Simulation summary

At the rev-vdW-DF2//r2SCAN+rVV10 level, HCOOH on a Ge(100)-(2×1) slab whose dimer atoms each carry one Cl (molecular adsorption, coverage 0.78 nm⁻²) (remark: not checked against measurements) shows an adsorption energy (negative if bound) of -0.44 eV.
According to optB88-vdW//rev-vdW-DF2, AlF* on Al-terminated Ni₂Al₃(101̄1) (remark: the same calculation in rev-vdW-DF2 missed its lab check) has an adsorption energy (negative if bound) of -2.00 eV and a formation energy (against Al(s), HF(g) and H2(g)) of -2.15 eV.